Computed values

trimolybdenum silicide [Pm-3n, no. 223] (Cr3Si-type, uniaxial tension along [110], other stress components relaxed) was studied in r2SCAN (remark: past the first instability in r2SCAN), where its shortest Mo-Si distance (among the unstrained crystal's neighbours, at the highest stress) equals 2.57 Å, its longest Mo-Si distance (among the unstrained crystal's neighbours, at the highest stress) equals 3.38 Å, its shortest Mo-Mo distance (among the unstrained crystal's neighbours, at the highest stress) equals 2.33 Å and its longest Mo-Mo distance (among the unstrained crystal's neighbours, at the highest stress) equals 2.70 Å.
Within r2SCAN, Mo on the Ni site at the (011) twin boundary in MnP-type NiSi (boundary loaded with 3.01 solute atoms per nm²) is found to have a shortest Mo-Si distance of 2.34 Å, a shortest Mo-Ni distance of 2.65 Å, a Bader charge of the Mo solute of 0.20 e and an expansion normal to the boundary, relative to the clean one of 0.13 Å.